Simulation summary

We ran transition-state theory on RPBE//r2SCAN+rVV10 on the reaction O-ZrCl(OH)2* + H2O → O-Zr(OH)3* + HCl (co-reactant's ligand exchange; following O-H* + ZrCl4 → O-ZrCl3* + HCl and then O-ZrCl3* + H2O → O-ZrCl2(OH)* + HCl and then O-ZrCl2(OH)* + H2O → O-ZrCl(OH)2* + HCl; the grafted Zr is bonded to one O and one OH of the surface) on α-cristobalite SiO<sub>2</sub>(101) surface with 4.9 single silanol groups/nm² (simulation box cross-sectional area: 1.63 nm2) (remark: r2SCAN+rVV10 missed its lab check on barriers; the products lie above the transition state; the saddle may be that of another motion) and found that its log10 of the reaction rate per free site (s⁻¹) from the gas phase at 1 Torr and 100 °C is 0.0, its log10 of the reaction rate per free site (s⁻¹) from the gas phase at 1 Torr and 200 °C is 0.6, its log10 of the reaction rate per free site (s⁻¹) from the gas phase at 1 Torr and 300 °C is 1.0, its log10 of the reaction rate per free site (s⁻¹) from the gas phase at 1 Torr and 400 °C is 1.3, its log10 of the first-order rate constant in s⁻¹ for barrier crossing from the adsorbed state at 100 °C is 6.7 and its log10 of the first-order rate constant in s⁻¹ for barrier crossing from the adsorbed state at 200 °C is 7.9.